Simulation summary

r²SCAN+SOC + Boltzmann transport with a constant mean free path run on BaPb3 [R-3m], r²SCAN geometry (remark: not checked against measurements) finished: transverse orbital magnetoresistance Δρ/ρ (averaged over three axes, with field times mean free path at 100 T nm) = 3.5 %, transverse orbital magnetoresistance Δρ/ρ (averaged over three axes, with field times mean free path at 1000 T nm) = 91 %, longitudinal orbital magnetoresistance Δρ/ρ (averaged over three axes, with field times mean free path at 100 T nm) = 1.8 %, longitudinal orbital magnetoresistance Δρ/ρ (averaged over three axes, with field times mean free path at 1000 T nm) = 32 %